With PBEsol on HSE06 geometries, we obtain for a nearest-neighbor S<sub>Si</sub>–Au<sub>Si</sub> pair in Si (charge state +1, S = 1, approximately C_3v symmetry) (remark: the ground state is unsure) a total gold spin population of 0.32 electrons, a total sulfur spin population of 0.02 electrons and a total silicon spin population of 1.66 electrons.

Calculations on Au<sub>Si</sub> in 3C-SiC (F-43m) (3C phase, -2 charge state, spin-1/2 state, near-Cs symmetry) with r2SCAN on HSE06 geometries yield a total gold spin population of 0.22 electrons, a total carbon spin population of 0.70 electrons and a total silicon spin population of 0.08 electrons.